V3Mo (Fm-3m), neutral V vacancy (next to 4 Mo and 4 V), 32-atom cell; HSE06; N(E) within ~0.4 eV of EF: 0.996 states/eV per atom
Ge2MgSb7Te14 (P3m1), middle pair; HSE06; theoretical energy of the lowest unoccupied state relative to the highest occupied state: 0.000 eV
(10-10) ZrNi₃Zn₂ surface (No. 164), slab thickness = 3.6 Å; AM05; N(E) within ~0.2 eV of EF: 0.458 states/eV per atom
Zn₇S₄Se₃ (No. 160); HSE06; theoretical widest gap in the density of states around EF: 2.554 eV; theoretical energy of the lowest unoccupied state relative to the highest occupied state: 2.554 eV